- wurtzite ZnS (P6$_{3}$mc), -1.5% biaxial strain in the (11-20) plane: PBEsol strain normal to the (11-20) plane 1.346 %